formula & space group & system & functional & remark & result \\
\hline
Nb5Si3 & I4/mcm & r2SCAN structure & DFT (r2SCAN) & - & areal ballistic conductance for transport normal to the (001) plane 0.434 ×10¹⁵ S/m²; areal ballistic conductance for transport normal to the (100) plane 0.409 ×10¹⁵ S/m²; areal ballistic conductance for transport normal to the (110) plane 0.415 ×10¹⁵ S/m²; areal ballistic conductance for transport normal to the (101) plane 0.418 ×10¹⁵ S/m²; areal ballistic conductance for transport normal to the (111) plane 0.418 ×10¹⁵ S/m² \\
isolated neutral O–Pt diatomic system & - & lowest electronic state found, the interaction energy over the bare nuclei's repulsion & scalar-relativistic r²SCAN & not checked against measurements & screening function χ at an internuclear separation of 0.2 Å 0.217; screening function χ at an internuclear separation of 0.25 Å 0.167; screening function χ at an internuclear separation of 0.3 Å 0.130; screening function χ at an internuclear separation of 0.35 Å 0.101; screening function χ at an internuclear separation of 0.4 Å 0.0801; screening function χ at an internuclear separation of 0.45 Å 0.0644 \\
bare (0001) surface of α-Al2O3 & - & Si atom (bonded to 3 C and Cl) of intact adsorbed SiMe3Cl, coverage 0.73 per nm² & HSE06 ΔSCF on r²SCAN+rVV10 geometries & its lab check passed, but had no case like this; at best metastable, as a reacted form is lower & Si 2p3/2 binding energy (referenced to the vacuum level of the adsorbate-free surface, calibrated to one measured line) 107.09 eV \\
a-Ga-Zn-O (cation ratio Ga:Zn = 1:1) & - & O atom (of a hydroxyl; neighbours Ga at 1.90 Å (which has 3 O), Ga at 2.02 Å (5 O); H at 0.976 Å; 0.98 Å from the defect) at an O vacancy holding two H (charge +2; as one H on metal and a hydroxyl; the missing O was bonded to 2 Ga and 2 Zn; nearest metals Ga at 1.8 Å, Zn at 2.6 Å, Zn at 2.9 Å, Ga at 3.0 Å and Zn at 3.1 Å) & HSE06 on r²SCAN geometries & such values missed their lab check; a learned potential made the glass & NQCC C_Q for ¹⁷O 7.29 MHz; EFG tensor asymmetry 0.65 \\
free-standing (100) slab of polar orthorhombic (Pca21) ZrO2 with 6 cation layers & - & polar axis c, at -1.5% biaxial strain, bare & r²SCAN+rVV10 & not checked against measurements & polar displacement at the film centre normalised to bulk, projected on the bulk polarisation direction 81 %; magnitude of the in-plane relative cation–anion displacement in the middle of the slab 0.257 angstrom; magnitude of the out-of-plane cation–anion polar displacement at the film center 0.000 angstrom \\
low-density amorphous InGaZnO4 (4.75 g/cm³) & - & In atom (bonded to 5 O; 3.83 Å from the defect) at an O vacancy holding two H (charge +2; as one H on metal and a hydroxyl; the missing O was bonded to 1 In and 3 Zn; nearest metals Zn at 1.9 Å, In at 1.9 Å, Zn at 2.0 Å, Zn at 3.1 Å and Zn at 3.2 Å) & LAK on r²SCAN geometries & such values missed their lab check, which had only other elements; a learned potential made the glass & ¹¹⁵In quadrupolar coupling constant C_Q -95 MHz \\
polar orthorhombic (Pca21) HfO2 with Y on 6.25% of the cation sites and F on 3.12% of the anion sites & - & stress-free, one quasi-random Hf30Y2O62F2 cell & hybrid DFT (HSE06) & not checked against measurements & calculated bandgap (counting any defect levels) 6.11 eV \\
β-Si3N4 & - & Fe_i, charge -2, spin 1, about Cs symmetry, nucleus: Si with 4 N at 1.71 to 1.74 Å, 3.69 Å from the atom with the most spin, mean of 2 alike & hybrid DFT (HSE06) & the isotropic part lacks core polarization & A_iso(²⁹Si) 9.59 MHz; anisotropic ²⁹Si hyperfine constant b (A∥ = a + 2b) -0.39 MHz \\